PET-OMat-S (machine-learned potential) run on Sn2TeSe6, neutral tin on the selenium site (SnSe) (next to 1 Sn and 2 Te) in a sheet, 27-atom supercell, elemental reference states finished: E_f = 0.7 eV
r2SCAN run on alpha-V2O5, phosphorus-for-oxygen substitution (P(O)) (1-fold site), 1 in every 20 substituted (remark: doubtful) finished: largest single-site spin moment (m_max) = 1.245 μ_B
r2SCAN+D4 run on Ga2Te5 (gallium telluride) (C2/m, No. 12) finished: directionally averaged hole effective mass (harmonic mean) = 0.304 mₑ
HISS run on ZrIrP (Pnma), (100) surface, 13.0 Å film finished: calculated Eg = 0.0 eV
LDA run on NbMo (Pm-3m), (110) surface, 11.3 Å film finished: calculated Eg = 0.0 eV
HSE06 run on Ir-Rh-Co compound IrRhCo2 (I-4m2, No. 119), (1 0 0)-oriented surface, 5.4 Å thin film finished: electron work function = 4.6 eV
SCAN+rVV10 run on Ta2NbO6 (P42/mnm), (101) surface, 8.6 Å film (remark: doubtful: it includes the strain energy of another functional's geometry) finished: surface energy σ = 2.0 J m-2
HSE06 run on RuNiCu2 (R3m), (11-20) surface, 5.1 Å film (remark: doubtful: the cells may be in different spin or electronic states, so their differences needn't come from the stated change) finished: electronic DOS in a window of about ±0.2 eV centered on the Fermi energy = 0.374 states/eV per atom